At the PBEsol ΔSCF on r2SCAN+rVV10 geometries level, a surface Ni atom (bonded to 4 Si, and to 2 C of the adsorbate; 0.2 Å above the adsorbate-free surface's top heavy atom) beside intact adsorbed pyridine on clean (010)-oriented NiSi surface (Pnma convention, b shorter than a and c) (coverage = 0.89/nm2) (remark: its lab check passed, but had no case like this; the thin slab distorts; the surface is metastable, as it has a lower form) shows a core-level Ni 2p3/2 binding-energy shift (relative to the substrate's own line) of -0.49 eV.